Computed values

formula & symmetry & theory & vibrational free energy (50 K) [meV/atom] & vibrational free energy (100 K) [meV/atom] & vibrational free energy (200 K) [meV/atom] & vibrational free energy (298 K) [meV/atom] & vibrational free energy (600 K) [meV/atom] & vibrational free energy (1000 K) [meV/atom] \\
\hline
orthorhombic CuPtO2 & Pmna & DFT-r2SCAN & 65 & 63 & 52 & 34 & -57 & -234 \\
orthorhombic MgZn2S3 & Imm2 & DFT-r2SCAN & 41 & 39 & 24 & 0.0 & -116 & -328 \\
tetragonal ordered Mg0.5Cd0.25Zn0.25O & I-42m & DFT-r2SCAN & 64 & 62 & 53 & 36 & -52 & -225 \\
Sr6GaN5 & P63/mcm & DFT-r2SCAN & 43 & 39 & 23 & -2 & -121 & -337 \\
Li4Ba3As4 & Immm & DFT-r2SCAN & 31 & 26 & 5 & -26 & -165 & -409 \\
ZnNiF4 & P-1 & r2SCAN+U & 50 & 48 & 36 & 15 & -89 & -284 \\
half-Heusler TmPtSb & - & DFT-r2SCAN & 21 & 16 & -10 & -47 & -204 & -472 \\
monoclinic Ba2Cu2Te2S & C2/m & r2SCAN+rVV10 & 19 & 12 & -18 & -58 & -228 & -513 \\
C4H4ON2S & P-1 & r2SCAN+rVV10 & 194 & 193 & 187 & 177 & 126 & 21 \\
monoclinic Cs4IrO4 & C2/m & DFT-r2SCAN & 36 & 29 & 4 & -31 & -179 & -433 \\
cubic Ti4ON3 & Pm-3m & DFT-r2SCAN & 67 & 66 & 59 & 45 & -36 & -198 \\
Ag2HgGeS4 & Pc & DFT-r2SCAN & 30 & 23 & -2 & -37 & -189 & -448 \\
trigonal manganous iodide & P-3m1 & r2SCAN+U+rVV10 & 16 & 8 & -23 & -66 & -242 & -536 \\
rhombohedral Li4SrBi2 & R-3m & DFT-r2SCAN & 35 & 30 & 9 & -22 & -158 & -397 \\
wurtzite beryllium selenide & - & DFT-r2SCAN & 60 & 58 & 48 & 30 & -63 & -243 \\
monoclinic Rb2(OH)Br & P21/m & r2SCAN+rVV10 & 75 & 68 & 44 & 9 & -136 & -383 \\
triclinic LaBN2 & P-1 & DFT-r2SCAN & 95 & 94 & 85 & 71 & -4 & -154 \\
trigonal Mg2GeI6 & P-31m & r2SCAN+rVV10 & 18 & 10 & -20 & -62 & -235 & -524 \\
orthorhombic ordered Ba0.2Sr0.8S & Immm & r2SCAN+rVV10 & 28 & 25 & 5 & -26 & -164 & -407 \\
monoclinic AgZnNi2F8 & C2/m & r2SCAN+U & 48 & 46 & 33 & 12 & -94 & -292 \\
C2H6O & Pc & r2SCAN+rVV10 & 247 & 246 & 239 & 230 & 185 & 92 \\
alpha-lithium nitridovanadate & - & DFT-r2SCAN & 84 & 84 & 80 & 70 & 7 & -129 \\
monoclinic Sr2Cu2S3 & C2/m & DFT-r2SCAN & 30 & 26 & 5 & -26 & -164 & -407 \\
MgSe2O5 & Pbcn & DFT-r2SCAN & 69 & 67 & 57 & 40 & -48 & -220 \\
orthorhombic SrMg2MoN4 & Pmn21 & DFT-r2SCAN & 71 & 70 & 61 & 46 & -37 & -201 \\
monoclinic Cs2Y2PaSe6 & C2/m & r2SCAN+rVV10 & 20 & 14 & -13 & -52 & -216 & -492 \\
Mg3Pt2Al & Fd-3m & DFT-r2SCAN & 36 & 32 & 15 & -12 & -137 & -363 \\
monoclinic ScSbO4 & P21/c & DFT-r2SCAN & 73 & 72 & 66 & 52 & -24 & -180 \\
monoclinic Ba2GaGeN & P21/m & r2SCAN+rVV10 & 30 & 24 & 1 & -33 & -179 & -433 \\
tetragonal SrCr2As2 & I4/mmm & DFT-r2SCAN & 28 & 24 & 3 & -29 & -169 & -415 \\
cubic caesium aluminate & Fd-3m & DFT-r2SCAN & 64 & 61 & 45 & 22 & -84 & -280 \\
YIn2AlS6 & C2/c & r2SCAN+rVV10 & 39 & 35 & 19 & -8 & -132 & -354 \\